Within transition-state theory on optB88-vdW//r2SCAN+rVV10 (no better than guessing on published processes), the initial uptake of MoCl5 after the inhibitor 3-hexyne (100 Pa; a layer with a one-molecule gap in each cell wherever it stays) on Mo native oxide (a-MoO3 model, OH density 4.1 nm⁻²) versus a-SiO2 (OH density 4.1 nm⁻²) (precursor gas at 10 Pa) (remark: r2SCAN+rVV10 missed its lab check on sticking probabilities; first steps on ideal surfaces, not a film's selectivity; one patch of a glass that a learned potential made; the limits are for a further step that takes 1 s or no time; the slab has a lower form; this approach missed its lab check on selectivity; uptake on SiO2 may be too low; uptake on oxidised Mo is rough) is found to have a lower limit of log10 of the uptake rate on oxidised Mo over that on SiO2 (400 °C) of -1.6, a lower limit of log10 of the uptake rate on oxidised Mo over that on SiO2 (550 °C) of -1.4, a upper limit of log10 of the uptake rate on oxidised Mo over that on SiO2 (400 °C) of 0.4 and a upper limit of log10 of the uptake rate on oxidised Mo over that on SiO2 (550 °C) of 0.7.